At the LC-ωPBE-D3(BJ)/SMD//B3LYP-D4 level, the cleavage of the Si–N bond of the silicon nitride cluster model Si(NHSiH3)(NH2)2-NH2 by HF in aqueous solution (3 added explicit waters, c(etchant) = 1 mol/L, along the associative path) (remark: this method missed its lab check) shows a Gibbs energy of the reactant complex relative to the separated reactants (25 °C) of -4.7 kJ/mol, a Gibbs energy of the first transition state relative to the separated reactants (Si-F forms, 25 °C) of 9.2 kJ/mol, a Gibbs energy of the intermediate relative to the separated reactants (adduct, 25 °C) of -45.2 kJ/mol, a Gibbs energy of the second transition state relative to the separated reactants (Si-N breaks, 25 °C) of -23.7 kJ/mol and a Gibbs energy of the product complex relative to the separated reactants (25 °C) of -94.9 kJ/mol.
According to PBE0-D3(BJ)/SMD//B3LYP-D4, the aqueous cleavage of the Si-O bond of SiF2-O in the ring SiF2O(SiH2O)4 (a cluster model of SiO2) by H3PO4 (3 added explicit waters, c(etchant) = 1 mol/L, along the associative path) (remark: this method missed its lab check) has a Gibbs energy of the reactant complex relative to the separated reactants (25 °C) of 23.4 kJ/mol, a Gibbs energy of the first transition state relative to the separated reactants (Si-O forms, 25 °C) of 30.5 kJ/mol, a Gibbs energy of the first intermediate relative to the separated reactants (adduct, 25 °C) of 18.2 kJ/mol, a Gibbs energy of the second intermediate relative to the separated reactants (adduct, 25 °C) of 42.5 kJ/mol, a Gibbs energy of the third transition state relative to the separated reactants (Si-O breaks, 25 °C) of 49.8 kJ/mol and a Gibbs energy of the product complex relative to the separated reactants (25 °C) of 36.2 kJ/mol.
At the LC-ωPBE-D3(BJ)/SMD//B3LYP-D4 level, the aqueous cleavage of the Si-N bond of Si(NH2)3-NHSiH3 (a cluster model of silicon nitride) by acid hydrolysis with H3O⁺ (3 further explicit waters, etchant at 1 mol/L, associative path) (remark: this method missed its lab check) shows a Gibbs energy of the reactant complex relative to the separated reactants (25 °C) of -26.4 kJ/mol, a Gibbs energy of the first transition state relative to the separated reactants (Si-O forms, 25 °C) of -4.1 kJ/mol, a Gibbs energy of the first intermediate relative to the separated reactants (adduct, 25 °C) of -24.5 kJ/mol, a Gibbs energy of the second transition state relative to the separated reactants (3 H transfers, 25 °C) of -5.2 kJ/mol, a Gibbs energy of the second intermediate relative to the separated reactants (adduct, 25 °C) of -77.4 kJ/mol and a Gibbs energy of the third transition state relative to the separated reactants (Si-O forms, 25 °C) of -22.8 kJ/mol.
According to ωB97M-V/C-PCM//B3LYP-D4, the cleavage of the Y–O bond by HF in water for the YF2(H2O)-OY(OH)2(H2O) cluster model of Y2O3 (extra explicit waters: 3, etchant: 1 M, path: new group binds to the metal first) (remark: this method missed its lab check; includes the metal's uptake of water; the metal may hold too few waters; forms with a further bridge, which can be much lower, were left out) has a Gibbs energy of the reactant complex relative to the separated reactants (25 °C) of -145.6 kJ/mol, a Gibbs energy of the first transition state relative to the separated reactants (Y-F forms, 25 °C) of -134.4 kJ/mol, a Gibbs energy of the first intermediate relative to the separated reactants (with the bond whole and a new group other than water on the metal, 25 °C) of -169.0 kJ/mol, a Gibbs energy of the second intermediate relative to the separated reactants (with the bond whole and a new group other than water on the metal, 25 °C) of -109.1 kJ/mol, a Gibbs energy of the third transition state relative to the separated reactants (Y-O breaks, 25 °C) of -106.5 kJ/mol and a Gibbs energy of the product complex relative to the separated reactants (25 °C) of -89.1 kJ/mol.
According to ωB97M-V/SMD//B3LYP-D4, Ge–Si bond oxidation by peracetic acid in water (Ge(OH)3–SiH3 cluster model of SiGe) (stepwise oxidation mechanism, 3 additional explicit waters, etchant concentration 1 mol/L) (remark: this method missed its lab check) has a Gibbs energy of the reactant complex relative to the separated reactants (25 °C) of 20.7 kJ/mol, a Gibbs energy of the first transition state relative to the separated reactants (Si-O forms and 2 H transfers, 25 °C) of 75.3 kJ/mol, a Gibbs energy of the first intermediate relative to the separated reactants (with the bond whole, 25 °C) of 70.5 kJ/mol, a Gibbs energy of the second transition state relative to the separated reactants (H transfer, 25 °C) of 70.9 kJ/mol, a Gibbs energy of the second intermediate relative to the separated reactants (with the bond whole, 25 °C) of 70.6 kJ/mol and a Gibbs energy of the third intermediate relative to the separated reactants (with the bond broken and nothing in its place, 25 °C) of 2.6 kJ/mol.
According to ωB97M-V/C-PCM//B3LYP-D4, the cleavage of the Ga–As bond by H2SO4 in water for the Ga(OH)2(H2O)-AsH2 cluster model of GaAs (extra explicit H2O: 3, etchant: 1 mol/L, preassociated, pathway: metal binds incoming ligand first) (remark: this method missed its lab check; includes the metal's uptake of water; the metal may hold too few waters) has a Gibbs energy of the reactant complex relative to the separated reactants (25 °C) of -33.4 kJ/mol, a Gibbs energy of the first transition state relative to the separated reactants (H transfer, 25 °C) of 28.3 kJ/mol, a Gibbs energy of the first intermediate relative to the separated reactants (with the bond whole and no new group other than water on the metal, 25 °C) of 11.0 kJ/mol, a Gibbs energy of the second transition state relative to the separated reactants (Ga-O forms, 25 °C) of 5.6 kJ/mol, a Gibbs energy of the second intermediate relative to the separated reactants (with the bond whole and a new group other than water on the metal, 25 °C) of -40.0 kJ/mol and a Gibbs energy of the third transition state relative to the separated reactants (Ga-As breaks, 25 °C) of -36.4 kJ/mol.
According to ωB97M-V/C-PCM//B3LYP-D4, the aqueous oxidation of the Al-Sb bond of Al(OH)2(H2O)-SbH2 (a cluster model of AlSb) by H2O2 (3 further explicit waters, etchant at 1 mol/L, multistep oxidation) (remark: this method missed its lab check; includes the metal's uptake of water; the metal may hold too few waters) has a Gibbs energy of the reactant complex relative to the separated reactants (25 °C) of -13.4 kJ/mol, a Gibbs energy of the first transition state relative to the separated reactants (Al-O forms, 25 °C) of 3.5 kJ/mol, a Gibbs energy of the first intermediate relative to the separated reactants (with the bond whole and a new group other than water on the metal, 25 °C) of -2.4 kJ/mol, a Gibbs energy of the second transition state relative to the separated reactants (3 H transfers, 25 °C) of 24.2 kJ/mol, a Gibbs energy of the second intermediate relative to the separated reactants (with the bond whole and a new group other than water on the metal, 25 °C) of -11.7 kJ/mol and a Gibbs energy of the third transition state relative to the separated reactants (Sb-O forms, Al-Sb breaks, O-O breaks and H transfer, 25 °C) of 44.6 kJ/mol.
According to ωB97M-V/SMD//B3LYP-D4, the aqueous cleavage of the Si-Si bond of Si(SiH3)2(OH)-SiH3 (a cluster model of silicon) by water (3 further explicit waters, in pure water, associative path) (remark: this method missed its lab check) has a Gibbs energy of the reactant complex relative to the separated reactants (25 °C) of 12.5 kJ/mol, a Gibbs energy of the first transition state relative to the separated reactants (Si-O forms and 2 H transfers, 25 °C) of 94.5 kJ/mol, a Gibbs energy of the intermediate relative to the separated reactants (adduct, 25 °C) of 94.5 kJ/mol, a Gibbs energy of the second transition state relative to the separated reactants (Si-Si breaks and 2 H transfers, 25 °C) of 105.1 kJ/mol and a Gibbs energy of the product complex relative to the separated reactants (25 °C) of -77.0 kJ/mol.
According to ωB97M-V/C-PCM//B3LYP-D4, the aqueous cleavage of the Si-O bond of Si(CH3)2-O in the ring Si(CH3)2O(SiH2O)2 (a cluster model of a low-k organosilicate) by F⁻ (3 added explicit waters, c(etchant) = 1 mol/L, along the associative path) (remark: this method missed its lab check) has a Gibbs energy of the reactant complex relative to the separated reactants (25 °C) of 43.2 kJ/mol, a Gibbs energy of the first transition state relative to the separated reactants (Si-F forms, 25 °C) of 61.7 kJ/mol, a Gibbs energy of the intermediate relative to the separated reactants (adduct, 25 °C) of 55.1 kJ/mol, a Gibbs energy of the second transition state relative to the separated reactants (Si-O breaks, 25 °C) of 62.4 kJ/mol and a Gibbs energy of the product complex relative to the separated reactants (25 °C) of 37.9 kJ/mol.
At the ωB97M-V/SMD//B3LYP-D4 level, the aqueous cleavage of the Si-O bond of Si(OSiH3)2(CH3)-OSiH3 (a cluster model of a low-k organosilicate) by acetic acid (adduct-free direct pathway, 1 M etchant, 3 added explicit waters) (remark: this method missed its lab check) shows a Gibbs energy of the reactant complex relative to the separated reactants (25 °C) of 30.1 kJ/mol, a Gibbs energy of the transition state relative to the separated reactants (Si-O forms, Si-O breaks and 4 H transfers, 25 °C) of 95.0 kJ/mol and a Gibbs energy of the product complex relative to the separated reactants (25 °C) of 51.7 kJ/mol.
According to LC-ωPBE-D3(BJ)/SMD//B3LYP-D4, the cleavage of the Si–N bond of the silicon nitride cluster model Si(NHSiH3)(NH2)2-NH2 by H3PO4 in aqueous solution (3 added explicit waters, c(etchant) = 1 mol/L, along the associative path) (remark: this method missed its lab check) has a Gibbs energy of the reactant complex relative to the separated reactants (25 °C) of -18.1 kJ/mol, a Gibbs energy of the first transition state relative to the separated reactants (Si-O forms, 25 °C) of 0.6 kJ/mol, a Gibbs energy of the first intermediate relative to the separated reactants (adduct, 25 °C) of -24.5 kJ/mol, a Gibbs energy of the second intermediate relative to the separated reactants (adduct, 25 °C) of -71.8 kJ/mol, a Gibbs energy of the third transition state relative to the separated reactants (H transfer, 25 °C) of -58.6 kJ/mol and a Gibbs energy of the third intermediate relative to the separated reactants (adduct, 25 °C) of -63.1 kJ/mol.
According to LC-ωPBE-D3(BJ)/SMD//B3LYP-D4, the aqueous cleavage of the Si-O bond of Si(C2H5)(OH)2-OSiH3 (a cluster model of a low-k film or a silane's monolayer) by H3PO4 (3 added explicit waters, c(etchant) = 1 mol/L, along the associative path) (remark: this method missed its lab check) has a Gibbs energy of the reactant complex relative to the separated reactants (25 °C) of 18.8 kJ/mol, a Gibbs energy of the first transition state relative to the separated reactants (Si-O forms and H transfer, 25 °C) of 75.1 kJ/mol, a Gibbs energy of the intermediate relative to the separated reactants (adduct, 25 °C) of 55.8 kJ/mol, a Gibbs energy of the second transition state relative to the separated reactants (Si-O breaks and 3 H transfers, 25 °C) of 76.8 kJ/mol and a Gibbs energy of the product complex relative to the separated reactants (25 °C) of 33.9 kJ/mol.
At the ωB97M-V/SMD//B3LYP-D4 level, the aqueous cleavage of the Ti-N bond of Ti(OH)3-NHTi(OH)3 (a cluster model of the oxidised surface of a nitride of Ti) by two HF (extra explicit H2O: 3, etchant: 1 mol/L, preassociated, pathway: metal binds incoming ligand first) (remark: this method missed its lab check; includes the metal's uptake of water; the metal may hold too few waters; forms with a further bridge, which can be much lower, were left out) shows a Gibbs energy of the reactant complex relative to the separated reactants (25 °C) of -34.7 kJ/mol, a Gibbs energy of the first transition state relative to the separated reactants (Ti-F forms and H transfer, 25 °C) of -31.0 kJ/mol, a Gibbs energy of the first intermediate relative to the separated reactants (with the bond whole and a new group other than water on the metal, 25 °C) of -73.7 kJ/mol, a Gibbs energy of the second transition state relative to the separated reactants (Ti-F forms, 25 °C) of -58.7 kJ/mol, a Gibbs energy of the second intermediate relative to the separated reactants (with the bond whole and a new group other than water on the metal, 25 °C) of -99.9 kJ/mol and a Gibbs energy of the product complex relative to the separated reactants (25 °C) of -137.2 kJ/mol.
According to LC-ωPBE-D3(BJ)/SMD//B3LYP-D4, the wet chemical oxidation of the Si-Si bond of Si(OH)3-SiH3 (Si cluster model) with aqueous H2O2 (stepwise oxidation mechanism, 4 additional explicit waters, etchant concentration 1 mol/L) (remark: this method missed its lab check) has a Gibbs energy of the reactant complex relative to the separated reactants (25 °C) of 16.8 kJ/mol, a Gibbs energy of the intermediate relative to the separated reactants (adduct, 25 °C) of 73.8 kJ/mol, a Gibbs energy of the second transition state relative to the separated reactants (Si-O forms, Si-Si breaks, O-O breaks and 2 H transfers, 25 °C) of 113.7 kJ/mol and a Gibbs energy of the product complex relative to the separated reactants (25 °C) of -528.9 kJ/mol.
According to PBE0-D3(BJ)/SMD//B3LYP-D4, Ga–O bond scission in Ga(OH)2(H2O)–OIn(OH)2(H2O) (cluster model of In-, Ga-, Zn- or Sn-based oxides like IGZO or ITO) by HCl in water (extra explicit H2O: 3, etchant: 1 mol/L, preassociated, pathway: metal binds incoming ligand first) (remark: this method missed its lab check; includes the metal's uptake of water; the metal may hold too few waters; forms with a further bridge, which can be much lower, were left out) has a Gibbs energy of the reactant complex relative to the separated reactants (25 °C) of -81.3 kJ/mol, a Gibbs energy of the intermediate relative to the separated reactants (with the bond whole and a new group other than water on the metal, 25 °C) of -77.2 kJ/mol and a Gibbs energy of the product complex relative to the separated reactants (25 °C) of -63.1 kJ/mol.
According to ωB97M-V/SMD//B3LYP-D4, the aqueous cleavage of the Si-N bond of Si(NH2)-NH at a corner of the cage Si4(NH)6, whose other corners bear H (a cluster model of silicon nitride) by acid hydrolysis with H3O⁺ (3 added explicit waters, c(etchant) = 1 mol/L, along the associative path) (remark: this method missed its lab check) has a Gibbs energy of the reactant complex relative to the separated reactants (25 °C) of -17.0 kJ/mol, a Gibbs energy of the first transition state relative to the separated reactants (Si-O forms, 25 °C) of -4.7 kJ/mol, a Gibbs energy of the intermediate relative to the separated reactants (adduct, 25 °C) of -16.9 kJ/mol, a Gibbs energy of the second transition state relative to the separated reactants (Si-N breaks, 25 °C) of -10.7 kJ/mol and a Gibbs energy of the product complex relative to the separated reactants (25 °C) of -146.2 kJ/mol.
At the ωB97M-V/SMD//B3LYP-D4 level, the aqueous cleavage of the Ge-F bond of [GeF5-F]²⁻ by acid hydrolysis with H3O⁺ (3 more waters included explicitly, 1 mol dm⁻³ etchant, proceeds dissociatively) (remark: this method missed its lab check) shows a Gibbs energy of the reactant complex relative to the separated reactants (25 °C) of 2.8 kJ/mol, a Gibbs energy of the first transition state relative to the separated reactants (Ge-F breaks and H transfer, 25 °C) of 64.5 kJ/mol, a Gibbs energy of the intermediate relative to the separated reactants (with the bond broken and nothing in its place, 25 °C) of 61.4 kJ/mol, a Gibbs energy of the second transition state relative to the separated reactants (Ge-O forms, 25 °C) of 67.3 kJ/mol and a Gibbs energy of the product complex relative to the separated reactants (25 °C) of 12.6 kJ/mol.
According to LC-ωPBE-D3(BJ)/SMD//B3LYP-D4, HCl attack on cluster-modeled low-k organosilicate (Si(OSiH3)2(CH3)-OSiH3) in water with Si-O bond rupture (3 extra explicit H2O, [preassociated etchant] = 1 M, direct route, no adduct) (remark: this method missed its lab check) has a Gibbs energy of the reactant complex relative to the separated reactants (25 °C) of 35.1 kJ/mol, a Gibbs energy of the transition state relative to the separated reactants (Si-Cl forms, Si-O breaks and 2 H transfers, 25 °C) of 90.2 kJ/mol and a Gibbs energy of the product complex relative to the separated reactants (25 °C) of 65.6 kJ/mol.
According to r²SCAN-D4/SMD//B3LYP-D4, the aqueous cleavage of the Si-N bond of Si(NH2)3-NH2 (a cluster model of silicon nitride) by HF2⁻ with NH4⁺ (3 further explicit waters, etchant at 1 mol/L, its parts already together, associative path) (remark: this method missed its lab check) has a Gibbs energy of the reactant complex relative to the separated reactants (25 °C) of -2.5 kJ/mol, a Gibbs energy of the first transition state relative to the separated reactants (Si-F forms, 25 °C) of 17.4 kJ/mol, a Gibbs energy of the first intermediate relative to the separated reactants (adduct, 25 °C) of -37.1 kJ/mol, a Gibbs energy of the second transition state relative to the separated reactants (H transfer, 25 °C) of -33.2 kJ/mol, a Gibbs energy of the second intermediate relative to the separated reactants (adduct, 25 °C) of -43.2 kJ/mol and a Gibbs energy of the third transition state relative to the separated reactants (Si-N breaks, 25 °C) of -18.0 kJ/mol.
According to LC-ωPBE-D3(BJ)/SMD//B3LYP-D4, the OH⁻-induced Si-Si cleavage of Si(OSiH3)(SiH3)2-SiH3 in water (a cluster model of the Si side of the Si/native oxide interface) (3 added explicit waters, c(etchant) = 1 mol/L, along the associative path) (remark: this method missed its lab check) has a Gibbs energy of the reactant complex relative to the separated reactants (25 °C) of 37.1 kJ/mol, a Gibbs energy of the first intermediate relative to the separated reactants (adduct, 25 °C) of 21.6 kJ/mol, a Gibbs energy of the second transition state relative to the separated reactants (Si-Si breaks, 25 °C) of 52.8 kJ/mol, a Gibbs energy of the second intermediate relative to the separated reactants (with the bond broken and a new group on the center, 25 °C) of 28.0 kJ/mol and a Gibbs energy of the product complex relative to the separated reactants (25 °C) of -92.3 kJ/mol.
According to LC-ωPBE-D3(BJ)/SMD//B3LYP-D4, Si-Cl cleavage by HF(aq) in Si(OH)3-Cl (adduct-free direct pathway, 1 M etchant, 3 added explicit waters) (remark: this method missed its lab check) has a Gibbs energy of the reactant complex relative to the separated reactants (25 °C) of 17.5 kJ/mol, a Gibbs energy of the transition state relative to the separated reactants (Si-F forms, Si-Cl breaks and 2 H transfers, 25 °C) of 49.9 kJ/mol and a Gibbs energy of the product complex relative to the separated reactants (25 °C) of -25.1 kJ/mol.
At the ωB97M-V/SMD//B3LYP-D4 level, the reaction of the SiO2 model cluster Si(OH)3-OSi(OH)3 with OH⁻ and N(CH3)4⁺ in water that breaks the Si–O bond (reactants plus 3 explicit H2O, preformed etchant complex conc. 1 M, associative mechanism) (remark: this method missed its lab check) shows a Gibbs energy of the reactant complex relative to the separated reactants (25 °C) of -35.5 kJ/mol, a Gibbs energy of the first transition state relative to the separated reactants (Si-O forms and 2 H transfers, 25 °C) of 22.8 kJ/mol, a Gibbs energy of the intermediate relative to the separated reactants (adduct, 25 °C) of -12.0 kJ/mol, a Gibbs energy of the second transition state relative to the separated reactants (Si-O breaks, 25 °C) of 9.1 kJ/mol and a Gibbs energy of the product complex relative to the separated reactants (25 °C) of -20.9 kJ/mol.
At the PBE0-D3(BJ)/SMD//B3LYP-D4 level, Si–H bond scission by HF2⁻(aq) in the SiGe model cluster SiH(GeH3)F–H (3 added explicit waters, c(etchant) = 1 mol/L, along the associative path) (remark: this method missed its lab check) shows a Gibbs energy of the reactant complex relative to the separated reactants (25 °C) of 30.4 kJ/mol, a Gibbs energy of the intermediate relative to the separated reactants (adduct, 25 °C) of 14.3 kJ/mol, a Gibbs energy of the second transition state relative to the separated reactants (Si-H breaks and H transfer, 25 °C) of 58.0 kJ/mol and a Gibbs energy of the product complex relative to the separated reactants (25 °C) of -78.6 kJ/mol.
According to ωB97M-V/SMD//B3LYP-D4, aqueous Zr-O scission with H2PO4⁻ as the etching species (Zr(OH)3-OZr(OH)3 cluster for ZrO2) (extra explicit waters: 3, etchant: 1 M, path: new group binds to the metal first) (remark: this method missed its lab check; includes the metal's uptake of water; the metal may hold too few waters; forms with a further bridge, which can be much lower, were left out) has a Gibbs energy of the reactant complex relative to the separated reactants (25 °C) of -63.2 kJ/mol, a Gibbs energy of the first transition state relative to the separated reactants (Zr-O forms, 25 °C) of -34.6 kJ/mol, a Gibbs energy of the first intermediate relative to the separated reactants (with the bond whole and a new group other than water on the metal, 25 °C) of -109.1 kJ/mol, a Gibbs energy of the second transition state relative to the separated reactants (H transfer, 25 °C) of -70.4 kJ/mol, a Gibbs energy of the second intermediate relative to the separated reactants (with the bond whole and a new group other than water on the metal, 25 °C) of -102.0 kJ/mol and a Gibbs energy of the third transition state relative to the separated reactants (Zr-O forms, 25 °C) of -99.5 kJ/mol.
At the ωB97M-V/SMD//B3LYP-D4 level, the breaking of the Ge-O bond in a cluster model of GeO2, Ge(OH)2F-OGe(OH)3, by aqueous H2O2 along a pathway that preserves the latter's O-O bond (3 added explicit waters, c(etchant) = 1 mol/L, along the associative path) (remark: this method missed its lab check) shows a Gibbs energy of the reactant complex relative to the separated reactants (25 °C) of 13.5 kJ/mol, a Gibbs energy of the first transition state relative to the separated reactants (Ge-O forms and H transfer, 25 °C) of 26.4 kJ/mol, a Gibbs energy of the first intermediate relative to the separated reactants (adduct, 25 °C) of 25.4 kJ/mol, a Gibbs energy of the second transition state relative to the separated reactants (H transfer, 25 °C) of 31.3 kJ/mol, a Gibbs energy of the second intermediate relative to the separated reactants (adduct, 25 °C) of 30.5 kJ/mol and a Gibbs energy of the third transition state relative to the separated reactants (Ge-O breaks, 25 °C) of 37.1 kJ/mol.
According to ωB97M-V/SMD//B3LYP-D4, the aqueous cleavage of the Si-Si bond of Si(SiH3)(PH2)(OH)-SiH3 (a cluster model of silicon with phosphorus) by F⁻ (3 added explicit waters, c(etchant) = 1 mol/L, along the associative path) (remark: this method missed its lab check) has a Gibbs energy of the reactant complex relative to the separated reactants (25 °C) of 24.5 kJ/mol, a Gibbs energy of the first transition state relative to the separated reactants (Si-F forms, 25 °C) of 39.1 kJ/mol, a Gibbs energy of the first intermediate relative to the separated reactants (adduct, 25 °C) of 27.8 kJ/mol, a Gibbs energy of the second transition state relative to the separated reactants (Si-Si breaks, 25 °C) of 65.3 kJ/mol, a Gibbs energy of the second intermediate relative to the separated reactants (with the bond broken and a new group on the center, 25 °C) of 47.0 kJ/mol and a Gibbs energy of the third transition state relative to the separated reactants (H transfer, 25 °C) of 50.0 kJ/mol.
At the ωB97M-V/C-PCM//B3LYP-D4 level, Si–Cl bond cleavage in Si(OH)3-Cl via acid hydrolysis with H3O⁺ in water (3 added explicit waters, c(etchant) = 1 mol/L, along the associative path) (remark: this method missed its lab check; probably too high, as the hydronium must stay beside the bond) shows a Gibbs energy of the reactant complex relative to the separated reactants (25 °C) of 33.0 kJ/mol, a Gibbs energy of the first transition state relative to the separated reactants (Si-O forms, 25 °C) of 69.1 kJ/mol, a Gibbs energy of the intermediate relative to the separated reactants (adduct, 25 °C) of 70.5 kJ/mol, a Gibbs energy of the second transition state relative to the separated reactants (Si-Cl breaks and H transfer, 25 °C) of 64.6 kJ/mol and a Gibbs energy of the product complex relative to the separated reactants (25 °C) of 39.9 kJ/mol.
According to LC-ωPBE-D3(BJ)/SMD//B3LYP-D4, the aqueous oxidation of the Si-C bond of SiF3-CH3 (a cluster model of a low-k organosilicate) by HO2⁻ (stepwise oxidation mechanism, 3 additional explicit waters, etchant concentration 1 mol/L) (remark: this method missed its lab check) has a Gibbs energy of the reactant complex relative to the separated reactants (25 °C) of 35.7 kJ/mol, a Gibbs energy of the intermediate relative to the separated reactants (adduct, 25 °C) of -23.6 kJ/mol, a Gibbs energy of the second transition state relative to the separated reactants (Si-O forms, C-O forms, Si-C breaks, O-O breaks and H transfer, 25 °C) of 121.9 kJ/mol and a Gibbs energy of the product complex relative to the separated reactants (25 °C) of -384.6 kJ/mol.
According to PBE0-D3(BJ)/SMD//B3LYP-D4, F⁻-induced Si–Ge bond scission in the SiGe model cluster SiH2(OH)-Ge(SiH3)3 in water (3 added explicit waters, c(etchant) = 1 mol/L, along the associative path) (remark: this method missed its lab check) has a Gibbs energy of the reactant complex relative to the separated reactants (25 °C) of 14.3 kJ/mol, a Gibbs energy of the first transition state relative to the separated reactants (Si-F forms, 25 °C) of 41.7 kJ/mol, a Gibbs energy of the first intermediate relative to the separated reactants (adduct, 25 °C) of 21.8 kJ/mol, a Gibbs energy of the second transition state relative to the separated reactants (Si-Ge breaks, 25 °C) of 48.5 kJ/mol, a Gibbs energy of the second intermediate relative to the separated reactants (with the bond broken and a new group on the center, 25 °C) of -2.0 kJ/mol and a Gibbs energy of the third transition state relative to the separated reactants (H transfer, 25 °C) of 17.9 kJ/mol.
According to r²SCAN-D4/SMD//B3LYP-D4, the breaking of the B-F bond on acid hydrolysis of the [B(OH)2F-F]⁻ anion by H3O⁺ in water (3 more waters included explicitly, 1 mol dm⁻³ etchant, proceeds dissociatively) (remark: this method missed its lab check) has a Gibbs energy of the reactant complex relative to the separated reactants (25 °C) of -9.3 kJ/mol, a Gibbs energy of the first transition state relative to the separated reactants (B-F breaks and H transfer, 25 °C) of 35.2 kJ/mol, a Gibbs energy of the intermediate relative to the separated reactants (with the bond broken and nothing in its place, 25 °C) of 15.5 kJ/mol, a Gibbs energy of the second transition state relative to the separated reactants (B-O forms, 25 °C) of 39.1 kJ/mol and a Gibbs energy of the product complex relative to the separated reactants (25 °C) of 13.6 kJ/mol.
According to ωB97M-V/SMD//B3LYP-D4, the aqueous cleavage of the Si-F bond of Si(SiH3)3-F (a cluster model of silicon after a halogen's etch) by OH⁻ (3 further explicit waters, etchant at 1 mol/L, associative path) (remark: this method missed its lab check) has a Gibbs energy of the reactant complex relative to the separated reactants (25 °C) of 19.3 kJ/mol, a Gibbs energy of the intermediate relative to the separated reactants (adduct, 25 °C) of -17.2 kJ/mol, a Gibbs energy of the second transition state relative to the separated reactants (Si-F breaks, 25 °C) of -8.1 kJ/mol and a Gibbs energy of the product complex relative to the separated reactants (25 °C) of -34.6 kJ/mol.
At the ωB97M-V/SMD//B3LYP-D4 level, the wet-etch step in which HF in water breaks the Si-C bond of the SiC or SiCO model cluster Si(OH)F2-CH2SiH3 (3 added explicit waters, c(etchant) = 1 mol/L, along the associative path) (remark: this method missed its lab check) shows a Gibbs energy of the reactant complex relative to the separated reactants (25 °C) of 21.8 kJ/mol, a Gibbs energy of the first transition state relative to the separated reactants (Si-F forms and 2 H transfers, 25 °C) of 48.3 kJ/mol, a Gibbs energy of the intermediate relative to the separated reactants (adduct, 25 °C) of 22.9 kJ/mol, a Gibbs energy of the second transition state relative to the separated reactants (Si-C breaks and H transfer, 25 °C) of 146.4 kJ/mol and a Gibbs energy of the product complex relative to the separated reactants (25 °C) of -55.3 kJ/mol.